{"compound": "a-SiO₂ with an OH site density of 4.1 sites/nm²", "system": "reaction O-H* + AlMe2(OiPr) → O-AlMe2* + iPrOH (AlMe2(OiPr) = isopropoxodimethylaluminium) at a full inhibitor layer of bis(dimethylamino)dimethylsilane (bound by SiMe2(NMe2)2 + H* → SiC4H12N* + C2H7N; 2.1 per nm²), 10 Pa gas pressure, 1.45 nm² cell", "method": "transition-state theory on rev-vdW-DF2//r²SCAN+rVV10", "remark": "not checked against measurements; from a constrained structure, not a true saddle; one patch of a glass that a learned potential made; the slab has a lower form; the top may be a constrained point on the way into the layer; with estimated vibrations", "Ea(from adsorbed state, 250 °C) in the Arrhenius rate law [eV]": 0.72, "lg(k/s⁻¹) for the reaction starting from the adsorbed state, 250 °C": 6.1, "common logarithm of the rate coefficient for the reverse process (per second) at 250 °C": 7.3, "log10 of the reaction probability at 250 °C": -3.4}
{"compound": "amorphous Si₃N₄ film surface with NH₂ and NH site densities of 4.3 and 4.3 nm⁻², respectively", "system": "reaction RuCpEt(CO)2 → RuC9H10O2* (in which the surface's Si-N bond parts; RuCpEt(CO)2 = dicarbonyl(cyclopentadienyl)(ethyl)ruthenium), 10 Pa gas pressure, 1.16 nm² cell", "method": "transition-state theory on r²SCAN+rVV10", "remark": "this method missed its lab check on sticking probabilities; its edge-sharing tetrahedra may be unusually reactive; one patch of a glass that a learned potential made; the slab has a lower form", "Ea(from adsorbed state, 250 °C) in the Arrhenius rate law [eV]": 1.15, "log10(A / s⁻¹) for the reaction from the adsorbed state at 250 °C": 11.1, "lg(k/s⁻¹) for the reaction starting from the adsorbed state, 250 °C": 0.0, "common logarithm of the rate coefficient for the reverse process (per second) at 250 °C": 0.9, "log10 of the site-normalized forward reaction rate in s⁻¹ at 250 °C, treating the reaction as irreversible": -6.7}